{"compound": "triniobium tin (111)", "space_group": "Pm-3m", "system": "4.8 Å film", "method": "PBEsol", "γ_surf [J/m²]": 1.8}
{"compound": "cobalt diphosphide (010)", "space_group": "P21/c", "system": "11.1 Å film", "method": "PW91", "remark": "doubtful: it includes the strain energy of another functional's geometry", "γ_surf [J/m²]": 1.7}
{"compound": "Ta", "space_group": "Im-3m", "system": "(111) surface, 6.7 Å film", "method": "LDA", "γ_surf [J/m²]": 3.1, "lab value": "Ta (Im-3m): mean surface energy 2.5 J/m² (at the melting point)"}
{"compound": "α-PbO2-type GeO2", "space_group": "Pbcn", "system": "(100) surface, 4.3 Å film", "method": "PBEsol", "γ_surf [J/m²]": 1.5}
{"compound": "GeTe", "space_group": "P63/mmc", "system": "(10-10) surface, 7.4 Å film", "method": "PBE", "remark": "doubtful: it includes the strain energy of another functional's geometry", "γ_surf [J/m²]": 0.2}
{"compound": "lutetium scandium aluminum nitride (LuScAlN3)", "space_group": "Imm2", "system": "(010) slab, 9.0 Å film", "method": "PET-OMAD-S (machine-learned potential)", "γ_surf [J/m²]": 0.9}
{"compound": "indium aluminum arsenide (In2AlAs3)", "space_group": "I-4m2", "system": "(100) slab, 4.2 Å film", "method": "PBEsol", "γ_surf [J/m²]": 0.5}
{"compound": "indium aluminum arsenide (InAlAs2)", "space_group": "P3m1", "system": "(11-20) slab, 6.2 Å film", "method": "r2SCAN", "γ_surf [J/m²]": 0.6}
{"compound": "TiVO4", "space_group": "Cmmm", "system": "(100) surface, 9.8 Å film", "method": "PBE", "γ_surf [J/m²]": 0.6}
{"compound": "rock-salt LiCl", "space_group": "Fm-3m", "system": "(110) surface, 3.6 Å film", "method": "PBE+D3(BJ)", "remark": "doubtful: it includes the strain energy of another functional's geometry", "γ_surf [J/m²]": 0.4}
{"compound": "intermetallic CoNiCu (11-20)", "space_group": "P3m1", "system": "4.9 Å film", "method": "PBEsol", "γ_surf [J/m²]": 2.5}
{"compound": "PbSiC2", "space_group": "R3m", "system": "(11-20) surface, 3.4 Å film", "method": "PBEsol+D3(BJ)", "remark": "doubtful: it includes the strain energy of another functional's geometry", "γ_surf [J/m²]": 1.5}
{"compound": "Cu4Al", "space_group": "R-3m", "system": "(10-11) surface, 6.8 Å film", "method": "LDA", "remark": "doubtful: it includes the strain energy of another functional's geometry", "γ_surf [J/m²]": 1.6}
{"compound": "silver (111)", "space_group": "Fm-3m", "system": "12.0 Å film", "method": "PET-OMat-S (machine-learned potential)", "γ_surf [J/m²]": 0.7, "lab value": "Ag (Fm-3m): mean surface energy 1.14 J/m²"}
{"compound": "bismuth oxyselenide (101)", "space_group": "I4/mmm", "system": "7.4 Å film", "method": "PBE+D3(BJ)", "remark": "doubtful: it includes the strain energy of another functional's geometry", "γ_surf [J/m²]": 0.8}
{"compound": "intermetallic Li5Mg (10-10)", "space_group": "P-62m", "system": "4.6 Å film", "method": "RPBE", "remark": "doubtful: it includes the strain energy of another functional's geometry", "γ_surf [J/m²]": 0.5}
{"compound": "B2 NiAl", "space_group": "Pm-3m", "system": "(101) surface, 12.2 Å film", "method": "LDA", "γ_surf [J/m²]": 2.1}
{"compound": "beta-Sn", "space_group": "I41/amd", "system": "(110) surface, 8.4 Å film", "method": "LDA", "remark": "doubtful: it includes the strain energy of another functional's geometry", "γ_surf [J/m²]": 0.8, "lab value": "Sn (I41/amd): mean surface energy 0.673 J/m² (at melting point, in vacuum, zero creep)"}
{"compound": "intermetallic CuIn2 (010)", "space_group": "C2/m", "system": "3.5 Å film", "method": "PBEsol", "γ_surf [J/m²]": 0.7}
{"compound": "yttrium scandium indium nitride (YScInN3)", "space_group": "I4mm", "system": "(110) slab, 9.5 Å film", "method": "PBEsol", "remark": "doubtful: it includes the strain energy of another functional's geometry", "γ_surf [J/m²]": 1.0}
{"compound": "L12 AuAg3 (111)", "space_group": "Pm-3m", "system": "9.6 Å film", "method": "EAM (force field)", "γ_surf [J/m²]": 0.9}
{"compound": "zinc-blende cadmium telluride (110)", "system": "4.6 Å film", "method": "r2SCAN", "remark": "doubtful: it includes the strain energy of another functional's geometry", "γ_surf [J/m²]": 0.2}
{"compound": "HfTiO4", "space_group": "P21212", "system": "(010) surface, 7.6 Å film", "method": "rev-vdW-DF2", "remark": "doubtful: it includes the strain energy of another functional's geometry", "γ_surf [J/m²]": 1.6}
{"compound": "delta′-dititanium nitride (001)", "system": "11.1 Å film", "method": "LDA", "γ_surf [J/m²]": 2.4}